DFT results

## Al1 In6 Sb7 (I-4m2, no. 119)
GGA-PBEsol results
G_VRH: 21.59 GPa
Hill Young's modulus EH: 55.67 GPa
second-order elastic constant C11: 77.12 GPa
second-order elastic constant C12: 21.13 GPa
second-order elastic constant C13: 34.31 GPa
second-order elastic constant C33: 62.57 GPa

## MgCu2SiO3Se (Cm)
GGA-PBEsol results
G_VRH: 19.68 GPa
Hill Young's modulus EH: 53.42 GPa
Poisson's ratio νH in the Hill approximation: 0.357
longitudinal wave speed cL in a polycrystal: 4.422 km/s
polycrystalline transverse sound velocity: 2.083 km/s

## Zn2SbTe (Amm2)
MACE-MPA-0 (machine-learned potential) results
G_VRH: 14.62 GPa
Hill Young's modulus EH: 38.43 GPa
Poisson's ratio νH in the Hill approximation: 0.315
longitudinal wave speed cL in a polycrystal: 2.858 km/s
polycrystalline transverse sound velocity: 1.486 km/s
Debye temperature (elastic): 172.0 K

## Ag3 Al6 Au1 Sr2 (P-6m2, no. 187)
PET-OMAD-S (machine-learned potential) results
G_VRH: 43.28 GPa
Hill Young's modulus EH: 108.8 GPa
highest phonon frequency at q = 0 for the cell used in the calculation: 358.4 1/cm
formation energy referenced to the P6/mmm phases of SrAg2Al3 and SrAu2Al3: -1.671 meV atom⁻¹
Poisson's ratio νH in the Hill approximation: 0.257
longitudinal wave speed cL in a polycrystal: 4.678 km/s

## ZrSn3Se8 (P2/m)
r2SCAN+rVV10 results
G_VRH: 17.83 GPa
Hill Young's modulus EH: 44.99 GPa
Poisson's ratio νH in the Hill approximation: 0.262

## Cl1 Fe1 K1 O6 (P312, no. 149)
MACE-MPA-0 (machine-learned potential) results
G_VRH: 15.15 GPa
Hill Young's modulus EH: 39.82 GPa
second-order elastic constant C11: 98.42 GPa
second-order elastic constant C12: 60.96 GPa
second-order elastic constant C13: 2.56 GPa
second-order elastic constant C33: 44.75 GPa

## Ge1 Hf4 Ni1 (I422, no. 97)
GGA-PBEsol results
G_VRH: 34.16 GPa
Hill Young's modulus EH: 94.67 GPa
second-order elastic constant C11: 190.8 GPa
second-order elastic constant C12: 115.3 GPa
second-order elastic constant C13: 123.9 GPa
second-order elastic constant C33: 145.7 GPa

## ordered K1.5Na0.5Te (P-4m2, no. 115)
SevenNet-0 (machine-learned potential) results
G_VRH: 4.14 GPa
Hill Young's modulus EH: 11.30 GPa
second-order elastic constant C11: 20.03 GPa
second-order elastic constant C12: 12.29 GPa
second-order elastic constant C13: 10.17 GPa
second-order elastic constant C33: 21.79 GPa

## C4 Hf1 Mo1 Ti2 (P2/m, no. 10)
PET-MAD-S 1.6 (machine-learned potential) results
G_VRH: 159.7 GPa
Hill Young's modulus EH: 396.8 GPa
Poisson's ratio νH in the Hill approximation: 0.242
longitudinal wave speed cL in a polycrystal: 7.614 km/s
polycrystalline transverse sound velocity: 4.441 km/s
Debye temperature (elastic): 665.1 K

## Au2 Ba1 O2 (I41/amd, no. 141)
PET-OMat-S (machine-learned potential) results
G_VRH: 21.77 GPa
Hill Young's modulus EH: 58.20 GPa
second-order elastic constant C11: 78.72 GPa
second-order elastic constant C12: 31.25 GPa
second-order elastic constant C13: 53.48 GPa
second-order elastic constant C33: 141.5 GPa

## Hf1 Ir1 Sn1 (F-43m, no. 216)
PET-OMat-S (machine-learned potential) results
G_VRH: 19.18 GPa
Hill Young's modulus EH: 54.98 GPa
second-order elastic constant C11: 183.5 GPa
second-order elastic constant C12: 113.5 GPa
second-order elastic constant C44: 12.53 GPa
Poisson's ratio νH in the Hill approximation: 0.433

## PbAl2ZrO6 (P-3m1)
MACE-MPA-0 (machine-learned potential) results
G_VRH: 49.81 GPa
Hill Young's modulus EH: 133.1 GPa
second-order elastic constant C11: 159.3 GPa
second-order elastic constant C12: 97.84 GPa
second-order elastic constant C13: 123.1 GPa
second-order elastic constant C33: 266.3 GPa

## silica (SiO2) (C2221, no. 20)
PET-OMAD-S (machine-learned potential) results
G_VRH: 25.31 GPa
Hill Young's modulus EH: 51.54 GPa
Poisson's ratio νH in the Hill approximation: 0.018
longitudinal wave speed cL in a polycrystal: 4.877 km/s
polycrystalline transverse sound velocity: 3.416 km/s
Debye temperature (elastic): 444.5 K
observed: SiO2 (amorphous): Young's modulus 73 GPa (bulk), Poisson's ratio 0.17 (glass), longitudinal speed of sound 5.96 km/s (typical value for silica optical fibre), transverse speed of sound 3.75 km/s (approximate); SiO2 (amorphous, fused quartz): shear modulus 31.2 GPa (298 K); SiO2 (quartz, P3121): Debye temperature 570 K (298 K, from elastic constants, from room-temperature elastic constants)

## ordered ZnTe0.75Se0.25 (Cm, no. 8)
Stillinger-Weber (force field) results
G_VRH: 10.26 GPa
Hill Young's modulus EH: 28.57 GPa
highest phonon frequency at q = 0 for the cell used in the calculation: 300.7 1/cm
formation energy referenced to the I4/m phases of ZnSe and ZnTe: 4.682 meV atom⁻¹
Poisson's ratio νH in the Hill approximation: 0.392
longitudinal wave speed cL in a polycrystal: 3.678 km/s

## Au1 I1 Rb2 (R3m, no. 160)
GGA-PBEsol results
G_VRH: 4.80 GPa
Hill Young's modulus EH: 12.57 GPa
second-order elastic constant C11: 14.90 GPa
second-order elastic constant C12: 8.42 GPa
second-order elastic constant C13: 8.46 GPa

## dimanganese phosphide (Mn2P) (P4/nmm, no. 129)
HSE results
remark: not the ground state; doubtful
G_VRH: 49.17 GPa
Hill Young's modulus EH: 120.0 GPa
second-order elastic constant C11: 118.9 GPa
second-order elastic constant C12: 35.88 GPa
second-order elastic constant C13: 41.83 GPa
second-order elastic constant C33: 177.7 GPa

## Ba4 Bi1 Br1 Te2 (I4/mmm, no. 139)
PET-OMat-S (machine-learned potential) results
G_VRH: 14.22 GPa
Hill Young's modulus EH: 35.80 GPa
second-order elastic constant C11: 62.13 GPa
second-order elastic constant C12: 8.68 GPa
second-order elastic constant C13: 8.29 GPa
second-order elastic constant C33: 48.92 GPa

## I3 P1 Zn3 (Pm, no. 6)
PET-OMAD-S (machine-learned potential) results
G_VRH: 16.98 GPa
Hill Young's modulus EH: 42.67 GPa
Poisson's ratio νH in the Hill approximation: 0.256
longitudinal wave speed cL in a polycrystal: 3.220 km/s
polycrystalline transverse sound velocity: 1.843 km/s
Debye temperature (elastic): 198.8 K

## Mg3PbSe4 (Pmmm)
PET-OMat-S (machine-learned potential) results
G_VRH: 33.02 GPa
Hill Young's modulus EH: 82.33 GPa
Poisson's ratio νH in the Hill approximation: 0.247
longitudinal wave speed cL in a polycrystal: 4.319 km/s
polycrystalline transverse sound velocity: 2.504 km/s
Debye temperature (elastic): 288.9 K

## Br6 Cs2 Ir1 Li1 (P-3m1, no. 164)
GGA-PBEsol results
G_VRH: 5.54 GPa
Hill Young's modulus EH: 14.27 GPa
second-order elastic constant C11: 25.98 GPa
second-order elastic constant C12: 7.93 GPa
second-order elastic constant C13: 2.80 GPa

## CuGa2PSe2 (I-4m2)
GGA-PBEsol results
G_VRH: 36.00 GPa
Hill Young's modulus EH: 93.14 GPa
second-order elastic constant C11: 130.9 GPa
second-order elastic constant C12: 34.55 GPa
second-order elastic constant C13: 59.60 GPa

## Br1 Cl5 Cs2 Pu1 (Cm, no. 8)
PET-OMat-S (machine-learned potential) results
G_VRH: 3.52 GPa
Hill Young's modulus EH: 9.34 GPa
highest phonon frequency at q = 0 for the cell used in the calculation: 272.7 1/cm
formation energy referenced to the P-3m1 phases of Cs2PuCl6 and Cs2PuBr6: 1.578 meV atom⁻¹
Poisson's ratio νH in the Hill approximation: 0.326
longitudinal wave speed cL in a polycrystal: 1.871 km/s

## F1 K2 O3 Sb1 (I4mm, no. 107)
SevenNet-0 (machine-learned potential) results
G_VRH: 37.39 GPa
Hill Young's modulus EH: 94.24 GPa
second-order elastic constant C11: 164.1 GPa
second-order elastic constant C12: 35.33 GPa
second-order elastic constant C13: 33.81 GPa
second-order elastic constant C33: 84.28 GPa

## Al2 Ge1 Mg1 N4 (I-42m, no. 121)
PET-MAD-S 1.6 (machine-learned potential) results
G_VRH: 115.0 GPa
Hill Young's modulus EH: 285.4 GPa
second-order elastic constant C11: 276.7 GPa
second-order elastic constant C12: 127.3 GPa
second-order elastic constant C13: 145.7 GPa
second-order elastic constant C33: 259.9 GPa